Simulation summary

PH3 adsorption on Si(100)-2×1 with a single Br on each atom of every dimer, molecular adsorbate, areal density 0.85 nm⁻² by r2SCAN+rVV10 => d_min(P_ads···Br_surf), nonbonded 3.61 Å, largest change in phosphorus-hydrogen bond length on adsorption -0.001 Å